DFT results

* exit-channel complex of the gas-phase RhCl(CO)2 + Ga(CH3)3 → Rh(CH3)(CO)2 + Ga(CH3)2Cl ligand exchange, 2S+1 = 1: PW6B95-D3(BJ)//ωB97X-D3(BJ) (remark: not checked against measurements) H − H(separated reactants) at 298 K -144.9 kJ/mol
* post-reactive complex in the gas-phase reaction of Ir(CH3O)2F4 with CH3OH to give Ir(CH3O)3F3 and HF, quartet electronic state: PBE0-D3(BJ)//ωB97X-D3(BJ) (remark: not checked against measurements; strong spin-orbit coupling is left out) H − H(separated reactants) at 298 K -65.8 kJ/mol
* reactant-side complex (gas-phase protolysis, NbCl5 + CH3SH → Nb(CH3S)Cl4 + HCl), 2S+1 = 1: PBE0-D3(BJ)//ωB97X-D3(BJ) (remark: not checked against measurements) H − H(separated reactants) at 298 K -69.5 kJ/mol
* an intermediate of the gas-phase protolysis Pt(acac)2 + (CH3)3CNH2 → Pt((CH3)3CNH)(acac) + Hacac, singlet, whose only reacting bonds are the old H-N and the new Pt-N, off the path; Hacac: acetylacetone (enol), acac: acetylacetonate: ωB97M-V//ωB97X-D3(BJ) (remark: not checked against measurements) H − H(separated reactants) at 298 K -80.5 kJ/mol
* product complex of the gas-phase protolysis MnCp2 + HI → MnCpI + CpH, sextet: PW6B95-D3(BJ)//ωB97X-D3(BJ) (remark: not checked against measurements; a ground state's spin is unsure) H − H(separated reactants) at 298 K -97.7 kJ/mol
* an intermediate of the gas-phase ligand exchange WH(O)F3 + BH3 → WH2(O)F2 + BH2F, singlet, with both the old and the new bonds: r²SCAN-D4//ωB97X-D3(BJ) (ωB97X-V for some structures) (remark: not checked against measurements) H − H(separated reactants) at 298 K -58.6 kJ/mol
* reactant-side complex (gas-phase ligand exchange, SiH2(CH3)2 + BH3 → SiH3CH3 + BH2CH3), 2S+1 = 1: PW6B95-D3(BJ)//ωB97X-D3(BJ) (remark: not checked against measurements) H − H(separated reactants) at 298 K -67.7 kJ/mol
* the reactant complex of the gas-phase addition Mo((CH3)3CN)2Cl2 + NH3 → Mo((CH3)3CNH)((CH3)3CN)(NH2)Cl2, singlet: ωB97M-V//ωB97X-D3(BJ) (remark: not checked against measurements) H − H(separated reactants) at 298 K -69.2 kJ/mol
* product complex of the gas-phase protolysis Pt(MeCp)(CH3)3 + HBr → Pt(CH3)3Br + MeCpH, singlet; MeCpH: 1-methylcyclopentadiene: r²SCAN-D4//ωB97X-D3(BJ) (remark: not checked against measurements) H − H(separated reactants) at 298 K -58.3 kJ/mol
* reactant complex of the gas-phase abstraction Rh(EtCp)(chd) + F → Rh(cyclo[CH2CHCHCHCHCH])(EtCp) + HF, doublet; chd: 1,3-cyclohexadiene: r²SCAN-D4//ωB97X-D3(BJ) (remark: not checked against measurements) H − H(separated reactants) at 298 K -259.8 kJ/mol
* product complex of the gas-phase ligand exchange Rh(acac)(cod) + AlH(CH3)2 → RhH(cod) + Al(acac)(CH3)2, singlet; acac: acetylacetonate, cod: 1,5-cyclooctadiene: PBE0-D3(BJ)//ωB97X-D3(BJ) (remark: not checked against measurements) H − H(separated reactants) at 298 K -222.7 kJ/mol
* the reactant complex of the gas-phase abstraction Pt(CH3)2(cod) + F → Pt(CH2)(CH3)(cod) + HF, doublet; cod: 1,5-cyclooctadiene: PBE0-D3(BJ)//ωB97X-D3(BJ) (remark: not checked against measurements) H − H(separated reactants) at 298 K -189.1 kJ/mol
* product complex of the gas-phase protolysis WH2Cp2 + CH3SH → WH2(CH3S)Cp + CpH, 2S+1 = 1: ωB97M-V//ωB97X-D3(BJ) (remark: not checked against measurements) H − H(separated reactants) at 298 K 23.8 kJ/mol
* the reactant complex of the gas-phase abstraction Al(N(CH3)2)3 + O → Al(CH3NCH2)(N(CH3)2)2 + OH, triplet: r²SCAN-D4//ωB97X-D3(BJ) (remark: not checked against measurements) H − H(separated reactants) at 298 K -278.0 kJ/mol
* the reactant complex of the gas-phase protolysis BBr3 + CH3CH2OH → BBr2OCH2CH3 + HBr, singlet: ωB97M-V//ωB97X-D3(BJ) (remark: not checked against measurements) H − H(separated reactants) at 298 K -66.3 kJ/mol
* product complex of the gas-phase protolysis Sc(Me-amd)3 + CH3OH → Sc(Me-amd)2(CH3O) + HMe-amd, singlet; HMe-amd: N,N'-dimethylacetamidine, Me-amd: N,N'-dimethylacetamidinate: PW6B95-D3(BJ)//ωB97X-D3(BJ) (remark: not checked against measurements) H − H(separated reactants) at 298 K -87.3 kJ/mol
* exit-channel complex of the gas-phase Al(C2H5)2Cl + Zn(C2H5)2 → Al(C2H5)3 + Zn(C2H5)Cl ligand exchange, 2S+1 = 1: PW6B95-D3(BJ)//ωB97X-D3(BJ) (remark: not checked against measurements) H − H(separated reactants) at 298 K -69.8 kJ/mol
* product complex of the gas-phase protolysis Ru(MeCp)2 + CH3OH → Ru(CH3O)(MeCp) + MeCpH, singlet; MeCpH: 1-methylcyclopentadiene: ωB97M-V//ωB97X-D3(BJ) (remark: not checked against measurements) H − H(separated reactants) at 298 K 140.5 kJ/mol
* reactant complex of the gas-phase reaction Hf(CH3O)(MeCp)2(CH3) + HOSiH2OSiH2OH → Hf(OSiH2OSiH2OH)(CH3O)(MeCp)(CH3) + MeCpH, singlet; path: direct proton transfer from the second OH; second reactant: a molecular model of a pair of neighbouring silanols; surface modeled: silica; MeCpH: 1-methylcyclopentadiene: PBE0-D3(BJ)//ωB97X-D3(BJ) (remark: not checked against measurements) H − H(separated reactants) at 298 K -59.3 kJ/mol
* reactant complex of the gas-phase ligand exchange Ir(CH2CHCHCH2)Cp + Al(CH3)3 → Ir(CH2CHCHCH2)(CH3) + Al(CH3)2Cp, 2S+1 = 1: PBE0-D3(BJ)//ωB97X-D3(BJ) (remark: not checked against measurements) H − H(separated reactants) at 298 K -56.0 kJ/mol
* the reactant complex of the gas-phase abstraction RuH2(PF3)4 + Cl → RuH(PF3)4 + HCl, doublet: PBE0-D3(BJ)//ωB97X-D3(BJ) (remark: not checked against measurements) H − H(separated reactants) at 298 K -55.8 kJ/mol
* product-side complex along the gas-phase abstraction path from VCl4 + SiCl3 to VCl3 + SiCl4, total spin 1: PW6B95-D3(BJ)//ωB97X-D3(BJ) (remark: not checked against measurements) H − H(separated reactants) at 298 K -221.1 kJ/mol
* reaction intermediate (TiCl4 + SiHCl → Ti(SiHCl2)Cl3, insertion, gas phase), singlet, not on the pathway, new bonds present alongside those to be cleaved: r²SCAN-D4//ωB97X-D3(BJ) (remark: not checked against measurements) H − H(separated reactants) at 298 K -83.3 kJ/mol
* reactant complex of the gas-phase insertion Ru(CH3)Cp(CO)2 + SiCl2 → Ru(SiCl2CH3)Cp(CO)2, 2S+1 = 1: ωB97M-V//ωB97X-D3(BJ) (remark: not checked against measurements) H − H(separated reactants) at 298 K -27.2 kJ/mol
* reactant-side complex of the gas-phase abstraction Ta(N(CH3)2)5 + CH3 = Ta(CH3NCH2)(N(CH3)2)4 + CH4, in the doublet electronic state: PW6B95-D3(BJ)//ωB97X-D3(BJ) (remark: not checked against measurements) H − H(separated reactants) at 298 K -15.5 kJ/mol
* the reactant complex of the gas-phase ligand exchange MoO2Cl2 + Ga(CH3)3 → MoO2(CH3)Cl + Ga(CH3)2Cl, singlet: ωB97M-V//ωB97X-D3(BJ) (remark: not checked against measurements) H − H(separated reactants) at 298 K -25.5 kJ/mol
* reactant complex of the gas-phase protolysis Sc(MeCp)3 + N2H4 → Sc(NH2NH)(MeCp)2 + MeCpH, singlet; MeCpH: 1-methylcyclopentadiene: ωB97M-V//ωB97X-D3(BJ) (remark: not checked against measurements) H − H(separated reactants) at 298 K -60.4 kJ/mol
* reactant complex for gas-phase abstraction from HfF4 by GeH3 to give HfF3 and GeH3F, in the doublet electronic state: PW6B95-D3(BJ)//ωB97X-D3(BJ) (remark: not checked against measurements; strong spin-orbit coupling is left out) H − H(separated reactants) at 298 K -15.9 kJ/mol
* the reactant complex of the gas-phase ligand exchange Co(acac)2 + BCl3 → Co(acac)Cl + BCl2OC(CH3)(CHC(CH3)(O)), quartet; acac: acetylacetonate: PBE0-D3(BJ)//ωB97X-D3(BJ) (remark: not checked against measurements) H − H(separated reactants) at 298 K -22.7 kJ/mol
* reactant-side complex (gas-phase protolysis, PtF6 + CH3CH2OH → Pt(CH3CH2O)F5 + HF), total spin 1: PW6B95-D3(BJ)//ωB97X-D3(BJ) (remark: not checked against measurements; strong spin-orbit coupling is left out) H − H(separated reactants) at 298 K -155.3 kJ/mol
* the product complex of the gas-phase ligand exchange Pt(MeCp)(CH3)3 + TiCl4 → Pt(MeCp)(CH3)2Cl + Ti(CH3)Cl3, singlet: PBE0-D3(BJ)//ωB97X-D3(BJ) (remark: not checked against measurements) H − H(separated reactants) at 298 K 34.3 kJ/mol
* intermediate complex in the ligand exchange ReCl5 + Al(CH3)3 → Re(CH3)Cl4 + Al(CH3)2Cl in the gas phase, triplet state, old and new bonds both present: r²SCAN-D4//ωB97X-D3(BJ) (remark: not checked against measurements; strong spin-orbit coupling is left out) H − H(separated reactants) at 298 K -99.2 kJ/mol